formula & symmetry & system & theory & result \\
\hline
(010)-oriented In₂Te₃Zr surface & C2/m & 12.8-Å-thick slab & vdW-DF-cx & theoretical Eg^dir 0.436 eV \\
Hf5Al2N3 & R-3m & Ga substituting for Al, 1 in 8 & DFT (PBEsol) & density of states within about 0.4 eV of the Fermi energy 0.341 states/eV per atom \\
Co & P6/mmm & (0001) surface, 4.0 Å film & r2SCAN meta-GGA & magnetic moment 1.94 μB per atom \\
La8Sb5S3 & R-3m & - & r2SCAN meta-GGA & theoretical band gap Eg 0.00 eV \\